First-principles data

compound & symmetry & functional & result \\
\hline
Ba3CoN3 & P6_3/m & r2SCAN & Vzz at the Ba nucleus 13.9 ×10²¹ V/m²; asymmetry parameter of the electric field gradient at Ba 0.15; Ba quadrupolar coupling constant CQ (absolute value) 79.2 MHz; position of the highest-frequency peak in the barium NQR spectrum 39.8 MHz; Vzz at the Co nucleus 7.00 ×10²¹ V/m²; asymmetry parameter of the electric field gradient at Co 0.00 \\
CoMn2Br6 & C2/m & r2SCAN+U+rVV10 & Vzz at the Co nucleus -7.39 ×10²¹ V/m²; asymmetry parameter of the electric field gradient at Co 0.15; Co quadrupolar coupling constant CQ (absolute value) 75.1 MHz; position of the highest-frequency peak in the cobalt NQR spectrum 16.1 MHz; Vzz at the Mn nucleus -2.77 ×10²¹ V/m²; asymmetry parameter of the electric field gradient at Mn 0.02 \\
Mg3In4Sn & C2/m & r2SCAN & Vzz at the Sn nucleus -9.23 ×10²¹ V/m²; asymmetry parameter of the electric field gradient at Sn 0.07 \\
Na5InI6 & C2/m & r2SCAN+rVV10 & Vzz at the In nucleus 0.53 ×10²¹ V/m²; asymmetry parameter of the electric field gradient at In 0.28; In quadrupolar coupling constant CQ (absolute value) 9.91 MHz; position of the highest-frequency peak in the indium NQR spectrum 1.64 MHz \\
TaNbZn & Cmme & r2SCAN & Vzz at the Ta nucleus -6.11 ×10²¹ V/m²; asymmetry parameter of the electric field gradient at Ta 0.08; Ta quadrupolar coupling constant CQ (absolute value) 469 MHz; position of the highest-frequency peak in the tantalum NQR spectrum 100 MHz; Vzz at the Nb nucleus -4.38 ×10²¹ V/m²; asymmetry parameter of the electric field gradient at Nb 0.70 \\
SrNiZn2Ga & P4/mmm & r2SCAN & Vzz at the Ga nucleus -15.3 ×10²¹ V/m²; asymmetry parameter of the electric field gradient at Ga 0.00; Ga quadrupolar coupling constant CQ (absolute value) 63.1 MHz; position of the highest-frequency peak in the gallium NQR spectrum 31.5 MHz \\
AcPdTaO6 & P-31c & r2SCAN & Vzz at the O nucleus 10.5 ×10²¹ V/m²; asymmetry parameter of the electric field gradient at O 0.14; O quadrupolar coupling constant CQ (absolute value) 6.50 MHz; position of the highest-frequency peak in the oxygen NQR spectrum 1.94 MHz \\
RbNiRhBr6 & P312 & r2SCAN+U+rVV10 & Vzz at the Rb nucleus -4.01 ×10²¹ V/m²; asymmetry parameter of the electric field gradient at Rb 0.00; Rb quadrupolar coupling constant CQ (absolute value) 12.9 MHz; position of the highest-frequency peak in the rubidium NQR spectrum 6.47 MHz; Vzz at the Ni nucleus 0.49 ×10²¹ V/m²; asymmetry parameter of the electric field gradient at Ni 0.00 \\
Ca10Pt7Si3 & P6_3/mcm & r2SCAN & Vzz at the Si nucleus -2.11 ×10²¹ V/m²; asymmetry parameter of the electric field gradient at Si 0.46 \\
Cu2SnI4 & C2/m & r2SCAN+rVV10 & Vzz at the Cu nucleus 7.48 ×10²¹ V/m²; asymmetry parameter of the electric field gradient at Cu 0.05; Cu quadrupolar coupling constant CQ (absolute value) 39.8 MHz; position of the highest-frequency peak in the copper NQR spectrum 19.9 MHz; Vzz at the Sn nucleus 1.22 ×10²¹ V/m²; asymmetry parameter of the electric field gradient at Sn 0.11 \\
Ag2RuO4 & Pnma & r2SCAN & Vzz at the Ag nucleus 4.25 ×10²¹ V/m²; asymmetry parameter of the electric field gradient at Ag 0.82; Vzz at the Ru nucleus -15.2 ×10²¹ V/m²; asymmetry parameter of the electric field gradient at Ru 0.50; Ru quadrupolar coupling constant CQ (absolute value) 169 MHz; position of the highest-frequency peak in the ruthenium NQR spectrum 48.5 MHz \\
Na2HgSe2 & I4/mmm & r2SCAN+rVV10 & Vzz at the Na nucleus 1.51 ×10²¹ V/m²; asymmetry parameter of the electric field gradient at Na 0.00; Na quadrupolar coupling constant CQ (absolute value) 3.79 MHz; position of the highest-frequency peak in the sodium NQR spectrum 1.90 MHz; Vzz at the Se nucleus 36.5 ×10²¹ V/m²; asymmetry parameter of the electric field gradient at Se 0.00 \\